Simulation summary

Q: What does r2SCAN+rVV10 give for an O atom (in O4Ru; bonded to Ru; one of 2 alike) of reacted RuO4 (turned into CH3O4Ru (with CH3 from the slab, on Si)) on amorphous SiO2 with 4.1 Si-CH3 groups/nm² (adsorption density 0.69 nm⁻²) (remark: one small patch, and a learned potential made the glass; other products may be lower)?
A: The length of the O–Ru bond is 1.68 Å and the vertical distance above the highest heavy atom of the adsorbate-free surface is 0.8 Å.

Task: estimate the HSE06-D3(BJ)//r2SCAN+rVV10 result for tetraisopropoxohafnium adsorbed on amorphous TiO2 surface with an OH density of 4.1 nm⁻² (1.46 nm² supercell) (remark: not checked against measurements; one patch of a glass that a learned potential made).
Answer: molecular adsorption energy (negative if bound) -2.99 eV

Task: estimate the rev-vdW-DF2//r2SCAN+rVV10 result for the etch step (*Si)SiF3 + HF(g) + H2O(g) → *SiH + H2O(g) + SiF4(g) (HF breaking the last Si-Si back bond, with H2O as the proton's relay; once the site has reacted with 2 HF) on Si0.5Ge0.5(100)-(2×1), with one H on each dimer atom (at the Si that starts bonded to F at 1.58, F at 1.59, F at 1.59 and Si at 2.33 Å, whose 2.33 Å bond breaks, 1.22 nm² cell) (remark: not checked against measurements; one random arrangement of the alloy).
Answer: pre-reaction coadsorption energy of the two molecules (negative values indicate binding) -0.72 eV

Task: estimate the RPBE on rescaled r2SCAN geometries result for a free-standing (10-10) slab, 3.05 nm thick, of elemental ruthenium (Ru) (P63/mmc, no. 194) (26-atomic-layer slab, Ru-terminated on both sides with an unrelaxed first interlayer spacing of 0.78 Å) (remark: not checked against measurements).
Answer: formation energy per atom relative to the parent bulk crystal at 0 K 0.155 eV/atom and excess energy normalized by the nominal surface area at 0 K 2.74 J m-2

Q: What does GGA-PBEsol give for the Σ21 (4-21)[11-2] symmetric tilt grain boundary in CsCl-type NiAl (remark: not checked against measurements)?
A: The grain boundary formation energy is 1.162 J m-2.

Task: estimate the r2SCAN+rVV10 result for an NbOI2-type monolayer of NbOCl2 (relaxed from a polar start) (remark: this method missed its lab check).
Answer: polar displacement of the metals along the metal-oxygen chain axis 0.118 Å

Task: estimate the r2SCAN+rVV10 result for the band of the Si-Cl stretch of Cl bonded to Si (mixed with the motion of the slab's own bonds; the lower in wavenumber of 2 such; 7 modes per cell) on (2×1)-reconstructed Si(100) surface with each dimer atom capped by a single Cl (cell area 1.2 nm²).
Answer: harmonic wavenumber of the lowest mode in the band 529 cm-1 and maximum harmonic wavenumber among the band's modes 553 cm-1

Task: estimate the ωB97X-D3(BJ) result for gaseous RhFCl2 (name: dichlorofluororhodium).
Answer: maximum Hirshfeld spin population ρ_s(Cl) 0.24

Task: estimate the r2SCAN+rVV10 result for a pseudomorphic Co overlayer on Cu(100) (remark: this method missed its lab check on wetting; the reference is hcp Co, though this method puts fcc lower).
Answer: formation energy per atom of monolayer 1 relative to the unstrained bulk metal (negative = wetting) 0.50 eV, per-atom energy of added monolayer 2 with the unstrained bulk metal as zero -0.10 eV, per-atom energy of added monolayer 3 with the unstrained bulk metal as zero -0.03 eV and change in surface energy on adding the first monolayer, relative to the bulk metal 1.25 J m-2

Task: estimate the rev-vdW-DF2 result for MoH2(cyclo[CCHCHCHCH])Cp adsorbed on Si-terminated Mo5Si3(110) (remark: this method missed its lab check).
Answer: formation energy E_f with respect to solid molybdenum and gaseous CH4 and H2 9.82 eV

Task: estimate the RPBE//rev-vdW-DF2 result for the reaction Ir(cod)(Cp)* → Ir(cyclo[CCH2CH2CHCHCH2CH2CH])(Cp)* + H* on Ir(211) (cod: 1,5-cyclooctadiene).
Answer: transition-state energy relative to the adsorbed reactant 0.36 eV and transition-state energy relative to the gas-phase reactant 0.43 eV

Task: estimate the optB88-vdW//rev-vdW-DF2 result for the step in which adsorbed MoO2I2 and adsorbed Si react to give adsorbed MoO2I and adsorbed SiI on Mo(321) (remark: this method puts whole depositions too far uphill).
Answer: Δ_rE for separately adsorbed species 1.98 eV

Task: estimate the ωB97M-V/C-PCM//B3LYP-D4 result for the aqueous oxidation of the Si-P bond of SiH2(OH)-PH2 (a cluster model of phosphorus-doped silicon) by HO2⁻ (3 additional explicit water molecules, 1 M etchant, stepwise oxidation) (remark: this method missed its lab check; the change with temperature is unreliable).
Answer: common logarithm of the transition-state theory (TST) rate per bond per second in 1 molar etchant at 80 °C 6.0

Task: estimate the r²SCAN result for a Ga atom (bonded to 5 O at 1.87 to 2.17 Å) in amorphous Ga2O3 (a-Ga2O3) (quenched structure 4, no defects) (remark: such values missed their lab check; a learned potential made the glass).
Answer: ⁷¹Ga QCC (C_Q) -19.6 MHz and asymmetry parameter of the nuclear quadrupole interaction 0.61

Task: estimate the r2SCAN with HSE06 band edges result for a lead-on-tin substitution (Pb_{Sn}) in rutile tin(IV) oxide (P42/mnm, no. 136) (optimal growth conditions for doping, Pb at -1.48 eV and Sn at -3.41 eV on a chemical-potential scale where the pure elements are 0) (remark: not checked against measurements).
Answer: defect formation energy of the 0 charge state for E_F at the valence band edge 0.98 eV and formation energy for E_F in the middle of the band gap 0.98 eV

Q: What does LDA give for polar Pca2₁ Hf0.5Zr0.5O2 containing Sc on 12.5% of cation sites together with compensating O-site vacancies on 3.12% of O sites ((001) epitaxial film, -2% biaxial strain, alloy modeled by one Hf14Zr14Sc4O62 SQS) (remark: not checked against measurements; the polar phase is strongly distorted)?
A: The ⟨ε^S⟩, static relative permittivity is 29.1, the ε_⊥ (static, normal to the film plane, fixed strain) is 40.6, the average ion-clamped dielectric constant ε_∞ is 5.27, the long-axis (a) static dielectric constant, strain-clamped is 20.8, the strain-clamped static dielectric constant ε_bb is 25.8 and the ε_c at fixed strain (static, polar axis) is 40.6.